At the r2SCAN level, Sn2Hg3CdSi2P8 in C2 shows a mixing energy relative to Hg2SnSiP4 and Cd2SnSiP4 in the Ama2 structure of -0.694 meV per atom.